First-principles data

monoclinic hafnium oxide, Sn on the Hf site paired with Zr on the Hf site, charge -1, spin 1/2, about C1 symmetry, nucleus: O with 1 Zr at 2.02 Å, 1 Hf at 2.10 Å and 1 Sn at 2.10 Å, 2.1 Å from the atom with the most spin by DFT-HSE06 (remark: this charge is never the stable one) → spin-up minus spin-down p occupation in the atom's PAW sphere 0.046 electrons